First-principles data

Task: estimate the ωB97M-V/C-PCM//B3LYP-D4 result for the aqueous cleavage of the Si-O bond of Si(OH)3-OC(O)CH3 (a cluster model of deposited SiO2) by water (model with 3 extra explicit waters, reacting associatively in pure water) (remark: this method missed its lab check; the change with temperature is unreliable; rough, as its top isn't a saddle).
Answer: log10 of the Eyring rate constant per bond (s⁻¹) in pure water at 80 °C 3.5 and log10 of the Eyring rate constant per bond (s⁻¹) in pure water at 160 °C 3.7

Task: estimate the LC-ωPBE-D3(BJ)/SMD//B3LYP-D4 result for the aqueous cleavage of the Si-N bond of Si(OPO(OH)2)(OH)2-NHSiH3 (a cluster model of nitride in phosphoric acid) by HF with HCl (3 further explicit waters, etchant at 1 mol/L, its parts already together, associative path) (remark: this method missed its lab check; the change with temperature is unreliable; ωB97M-V's Si-N barriers are far below those from measured etch rates).
Answer: log10 of the Eyring rate constant per bond (s⁻¹) at 80 °C and 1 M preassociated etchant 9.2

Task: estimate the r2SCAN-D4/SMD//B3LYP-D4 result for the breaking of the Ge-O bond in a cluster model of GeO2, Ge(OH)3-OGe(OH)3, on reaction with HF2⁻ in the aqueous phase (without additional explicit water molecules, etchant 1 mol L⁻¹, associative route) (remark: this method missed its lab check; the change with temperature is unreliable; the vibrations don't confirm a saddle; with so few waters the barrier may be far off).
Answer: log10 of the per-bond transition state theory rate in s⁻¹ at 80 °C in 1 M etchant 7.9

Q: What does PBE0-D3(BJ)/SMD//B3LYP-D4 give for Si-O bond cleavage in SiF3-OH by H2PO4⁻ in aqueous solution (3 extra explicit H2O, [etchant] = 1 M, associative pathway) (remark: this method missed its lab check; the change with temperature is unreliable)?
A: The log10 of the per-bond transition state theory rate in s⁻¹ at 80 °C in 1 M etchant is 6.7 and the log10 of the per-bond transition state theory rate in s⁻¹ at 160 °C in 1 M etchant is 7.1.

Task: estimate the LC-ωPBE-D3(BJ)/SMD//B3LYP-D4 result for the aqueous Si(OH)3-OSiH3 + H3PO4 reaction (Si–O cleavage, SiO2 cluster model) (1 further explicit water, etchant at 1 mol/L, associative path) (remark: this method missed its lab check; the change with temperature is unreliable).
Answer: log10 of the per-bond transition state theory rate in s⁻¹ at 80 °C in 1 M etchant 0.3 and log10 of the per-bond transition state theory rate in s⁻¹ at 160 °C in 1 M etchant 0.5

Task: estimate the PBE0-D3(BJ)/SMD//B3LYP-D4 result for aq. H2O2 oxidation of GeF3-SiH3 (Ge-Si bond, SiGe cluster model) (1 M etchant, +3 explicit H2O, multi-step oxidation) (remark: this method missed its lab check; the change with temperature is unreliable; ωB97M-V's barriers for Ge and SiGe are far above those from measured etch rates).
Answer: log10 of the per-bond transition state theory rate in s⁻¹ at 80 °C in 1 M etchant 5.5

Q: What does PBE0-D3(BJ)/SMD//B3LYP-D4 give for Si-C bond rupture in the Si(OH)3-CF3 model cluster by OH⁻(aq), representing a pristine or plasma-processed low-k film (3 extra explicit H2O, [etchant] = 1 M, associative pathway) (remark: this method missed its lab check; the change with temperature is unreliable)?
A: The log10 of the per-bond transition state theory rate in s⁻¹ at 80 °C in 1 M etchant is 4.6.

Task: estimate the ωB97M-V/C-PCM//B3LYP-D4 result for neutral aqueous hydrolysis of Ge(SiH3)(OH)2–SiH3 (a cluster mimicking SiGe) at the Ge–Si bond (in neat water with 2 additional explicit waters, direct route without adduct formation) (remark: this method missed its lab check; the change with temperature is unreliable; ωB97M-V's barriers for Ge and SiGe are far above those from measured etch rates).
Answer: log10 of the Eyring rate constant per bond (s⁻¹) in pure water at 80 °C -13.4 and log10 of the Eyring rate constant per bond (s⁻¹) in pure water at 160 °C -10.1